Formula & Symmetry & Case & Method & Remark & E_surf [J m-2] \\
\hline
MgYRh4Sb2 & R-3m & (11-20) surface, 11.1 Å film & SOGGA & doubtful: it includes the strain energy of another functional's geometry & 1.37 \\
scheelite-type potassium perruthenate(100) & - & film 8.5 angstroms in thickness & r2SCAN & - & 0.28 \\
φ-AgIn2(100) & - & film 6.8 angstroms in thickness & HSE06 & doubtful: it includes the strain energy of another functional's geometry & 0.57 \\
tantalum vanadium tungsten silicide (TaVWSi6) & Fmm2 & (010) surface plane, film 15.8 angstroms in thickness & HSE06 & doubtful: it includes the strain energy of another functional's geometry & 2.31 \\
ZnMoN2 & P63/mmc & (11-20) surface, 7.2 Å film & r2SCAN & - & 2.69 \\
Ir-Rh compound Ir7Rh3 & C2/m & (110) surface plane, film 11.0 angstroms in thickness & optB86b-vdW & doubtful: it includes the strain energy of another functional's geometry & 3.32 \\
Co8Al & I4/mmm & (100) surface, 11.1 Å film & BLYP & doubtful: it includes the strain energy of another functional's geometry & 2.28 \\
Ti-Pt-Zn compound Ti2Pt3Zn2 & R-3m & (0001) surface plane, film 13.2 angstroms in thickness & LDA & doubtful: it includes the strain energy of another functional's geometry & 1.10 \\
thallium indium fluoride (TlInF3) & I4/mmm & (100) surface plane, film 6.5 angstroms in thickness & vdW-DF2 & doubtful: it includes the strain energy of another functional's geometry & 0.44 \\
cobalt silicide (Co3Si) & I4/mcm & (101) surface plane, film 8.0 angstroms in thickness & PBEsol & - & 2.30 \\
L12 Fe3Ge(111) & - & film 6.2 angstroms in thickness & PET-OMat-S (machine-learned potential) & - & 1.61 \\
BaAu2GaAl & P4/nmm & (100) surface, 4.6 Å film & r²SCAN+SOC & doubtful: it includes the strain energy of another functional's geometry & 0.75 \\